MS2 gives cobalt distannide (I4/mcm, no. 140) a mean density of states in a window of roughly ±0.2 eV centred on EF of 0.430 states/eV per atom.
HSE06 predicts that PtAgCu2 (P2/m, no. 10) has a mean density of states in a window of roughly ±0.2 eV centred on EF of 0.227 states/eV per atom and a mean Fermi velocity ⟨vF⟩ of 10.77 10⁵ m/s.
PBEsol gives Ba5AuZn4 (P4/mmm, no. 123) a mean density of states in a window of roughly ±0.2 eV centred on EF of 0.850 states/eV per atom, a shear modulus (VRH average) of 15.14 GPa, a VRH-averaged elastic modulus E of 38.26 GPa, an elastic stiffness coefficient c11 of 41.69 GPa, an elastic stiffness coefficient c12 of 19.34 GPa and an elastic stiffness coefficient c13 of 20.04 GPa.
rev-vdW-DF2 predicts that Ta2NbB4 (Immm) has a mean density of states in a window of roughly ±0.2 eV centred on EF of 0.276 states/eV per atom.
LDA predicts that Nb5Mo3 (P4/mmm, no. 123) (uniaxially strained by -2.4% along [001]) has a mean density of states in a window of roughly ±0.2 eV centred on EF of 0.815 states/eV per atom.
LDA gives Y4PtGa3 (Imm2) a mean density of states in a window of roughly ±0.2 eV centred on EF of 0.751 states/eV per atom.
rev-vdW-DF2 predicts that Ag3Cu3Sn2 (Pmmm, no. 47) has a mean density of states in a window of roughly ±0.2 eV centred on EF of 0.288 states/eV per atom.
revTPSS predicts that NbPt2 (Immm, no. 71) has a mean density of states in a window of roughly ±0.2 eV centred on EF of 0.540 states/eV per atom and a mean Fermi velocity ⟨vF⟩ of 6.201 10⁵ m/s.
LDA gives TaRhAu (I4mm, no. 107) (under biaxial strain of -3.6% in the (001) plane) a mean density of states in a window of roughly ±0.2 eV centred on EF of 0.664 states/eV per atom, a mean Fermi velocity ⟨vF⟩ of 3.622 10⁵ m/s, a strain-induced change in total energy of 53.17 meV per atom and a ⟨σ∥⟩ (tension positive) of -14.46 GPa.
WC gives Ta3Ru3Pd2 (Pmmm, no. 47) (under biaxial strain of -1.5% in the (100) plane) a mean density of states in a window of roughly ±0.2 eV centred on EF of 0.738 states/eV per atom.
r2SCAN gives Ti3Ni4 (I4/mmm) a mean density of states in a window of roughly ±0.2 eV centred on EF of 0.992 states/eV per atom.
PBEsol predicts that Sc4NiPt2Co (R-3m, no. 166) has a mean density of states in a window of roughly ±0.2 eV centred on EF of 0.631 states/eV per atom.
LDA gives CoNiAs (F-43m, no. 216) a mean density of states in a window of roughly ±0.2 eV centred on EF of 0.795 states/eV per atom and a mean Fermi velocity ⟨vF⟩ of 3.118 10⁵ m/s.
rSCAN predicts that 1T-tantalum disulfide (uniaxially strained by -2.25% along [11-20]) has a mean density of states in a window of roughly ±0.2 eV centred on EF of 0.503 states/eV per atom and a mean Fermi velocity ⟨vF⟩ of 5.259 10⁵ m/s.
HSEsol predicts that Ba2Pt3CuSn4 (P-4m2, no. 115) (at 1 GPa) has a mean density of states in a window of roughly ±0.2 eV centred on EF of 0.409 states/eV per atom.
MS-B86bl predicts that ScRh4In3 (Pmmm, no. 47) (uniaxially strained by +1.5% along [010]) has a mean density of states in a window of roughly ±0.2 eV centred on EF of 0.311 states/eV per atom.
optB88-vdW gives RuRhCo2Al4 (I4/mmm, no. 139) (under biaxial strain of +1.5% in the (001) plane, other dimensions fixed) a mean density of states in a window of roughly ±0.2 eV centred on EF of 0.300 states/eV per atom.
LDA predicts that TiRu2Al5 (P2/m, no. 10) (same cell size and shape as TiNi2Al5) has a mean density of states in a window of roughly ±0.2 eV centred on EF of 0.703 states/eV per atom.
PBEsol gives MoPd4 (I4/m, no. 87) (under biaxial strain of +2% in the (001) plane) a mean density of states in a window of roughly ±0.2 eV centred on EF of 0.797 states/eV per atom, a strain-induced change in total energy of 8.652 meV per atom and a ⟨σ∥⟩ (tension positive) of 4.645 GPa.
LDA gives TiPt2Al5 (I4/mmm, no. 139) (uniaxially strained by +1.2% along [100]) a mean density of states in a window of roughly ±0.2 eV centred on EF of 0.313 states/eV per atom.
MN12-SX predicts that Pt4HgCu5 (P4/mmm, no. 123) has a mean density of states in a window of roughly ±0.2 eV centred on EF of 0.334 states/eV per atom.
PBEsol+SOC predicts that BaLuCuAlO5 (P4mm, no. 99) (same cell size and shape as BaLuCuFeO5) has a mean density of states in a window of roughly ±0.2 eV centred on EF of 0.090 states/eV per atom.
BEEF-vdW gives Ta6V2Pd (Immm, no. 71) (uniaxially strained by +1.5% along [010]) a mean density of states in a window of roughly ±0.2 eV centred on EF of 0.958 states/eV per atom, a strain-induced change in total energy of 2.274 meV per atom and a uniaxial stress (+ tensile, − compressive) of 2.667 GPa.
BLYP+U gives NpCuPO (P4/nmm, no. 129) (uniaxially strained by +2.4% along [001]) a mean density of states in a window of roughly ±0.2 eV centred on EF of 0.803 states/eV per atom, a spin polarisation of the electronic states near the Fermi level of 78.30 % and a maximum site-projected spin moment of 3.535 μ_B.